{"formula": "ordered Ga0.5Al0.5P0.75As0.25", "sg": "Pmm2", "xc": "GGA-PBEsol", "theoretical band gap [eV]": 1.28}
{"formula": "In2Ga2N3Sb", "sg": "R3m", "xc": "r²SCAN", "volume [Å3/atom]": 17.3}
{"formula": "ordered Ga0.6Al0.4As", "sg": "Imm2", "xc": "r²SCAN", "theoretical band gap [eV]": 1.55, "measured": "Ga0.6Al0.4As (alloy, F-43m): band gap 1.92 eV (film, 296 K, band-edge photoluminescence peak energy, composition by AES)"}
{"formula": "Ag2S3", "sg": "Fdd2", "xc": "GGA-PBEsol", "theoretical direct gap E_g,dir [eV]": 0.886}
{"formula": "ScCuNiSn", "sg": "F-43m", "xc": "RPA@r²SCAN", "formation enthalpy [eV per atom]": -0.50}
{"formula": "ordered HgS0.25Se0.25Te0.5", "sg": "R3m", "xc": "r²SCAN", "lowest zone-center optical phonon frequency (negative if imaginary) [cm^-1]": 14.69}
{"formula": "ordered Ba0.5Ca1.5Zn", "sg": "P4mm", "xc": "r²SCAN", "near-Fermi-level density of states (DOS, window half-width ≈ 0.2 eV) [states/eV per atom]": 0.787, "VRH shear modulus G [GPa]": 14.21, "E_VRH [GPa]": 35.15, "C11 [GPa]": 44.82, "C12 [GPa]": 9.84, "C13 [GPa]": 14.06}
{"formula": "SbN2SeS", "sg": "C2/m", "xc": "r²SCAN+D3(BJ)+SOC", "volume [Å3/atom]": 24.1}